Simulation summary

Zr6CoSn2 (P-62m) by WC => density of states within about 0.4 eV of the Fermi level 1.073 states/eV per atom
MgRuO3 (P6322) by DFT-PBEsol => volume 10.9 Å³ per atom
RbNbAsO5Cl (P4/nmm), neutral vacant oxygen site (Va_O) (1-fold site), supercell size: 36 atoms by r2SCAN+rVV10 => net spin moment of the cell 2 μB, largest spin moment on one atom 1.113 μB
Ti3Se (Cmcm), (010) surface, 14.1 Å film by DFT (LDA) (remark: doubtful: it includes the strain energy of another functional's geometry) => surface energy 2.24 J/m²
Sc2VAlO6 (R3), zinc on the aluminum site (Zn_Al), 1/4 substitution by DFT-r2SCAN => lattice constant a 5.144 Å, lattice constant c 13.68 Å, mean distance from the doped site to its 6 nearest neighbours 2.105 Å, change in volume per atom 1.260 %
NiAl12 (Im-3), neutral Al-on-Ni antisite, 52-atom cell by DFT-r2SCAN => density of states within about 0.4 eV of the Fermi level 0.354 states/eV per atom
L12 Pd3Sn (Pm-3m), Sc substituting for Pd, 1 in 24 by DFT (LDA) (remark: doubtful: it includes the strain energy of another functional's geometry) => substitution energy -1.18 eV
Nb6CoRh (Pm-3) by PET-OMat-S (machine-learned potential) => bulk modulus 191 GPa
RbNaTlBi (R3m), (11-20) surface plane, film 10.6 angstroms in thickness by TM (remark: doubtful: it includes the strain energy of another functional's geometry) => surface energy 0.31 J/m²
Y3Sc3IrTe2 (P31m), neutral N interstitial, 27-atom cell, from the pure elements by MS0 (remark: doubtful: it includes the strain energy of another functional's geometry) => defect formation energy -2.46 eV
Ca3Pd2Sn3 (C2/m), (010) surface, 9.2 Å film by DFT-PBEsol => density of states within about 0.2 eV of the Fermi level 0.531 states/eV per atom
KRb2Ag3O6 (P2/m) by r2SCAN-L (remark: doubtful) => hole mass (harmonic mean over directions) 1.772 m_e
Pt4Cu3Al3 (P3m1), neutral vacant platinum site (Va_Pt) (next to 4 Al and 4 Cu), supercell size: 30 atoms by DFT-HSE06 => density of states within about 0.4 eV of the Fermi level 0.286 states/eV per atom
Ca3Mg4 (P63/m), (10-10) surface plane, film 8.1 angstroms in thickness by MACE-MPA-0 (machine-learned potential) => surface energy 0.55 J/m²
SrMg2O3 (Immm), (010) surface plane, film 4.1 angstroms in thickness by HISS+SOC => ionization potential 6.39 eV
MgHgI2 (R-3m), (11-20) surface, 10.2 Å film by sX-LDA => electron affinity 3.39 eV